{"compound": "monoclinic SnPbMg2SeTe3", "space_group": "Pm, monoclinic", "method": "BEEF-vdW", "cell volume per atom [A^3/atom]": 35.0}
{"compound": "WSe3", "space_group": "Pm-3m", "system": "+2.4% biaxial strain in the (001) plane", "method": "SOGGA11", "cell volume per atom [A^3/atom]": 31.4}
{"compound": "RuIrNi2Si8", "space_group": "P4/mmm", "method": "r2SCAN meta-GGA", "cell volume per atom [A^3/atom]": 14.0}
{"compound": "orthorhombic Mg5Au3 intermetallic", "space_group": "Cmmm, orthorhombic", "method": "PET-OMat-S (machine-learned potential)", "cell volume per atom [A^3/atom]": 18.9}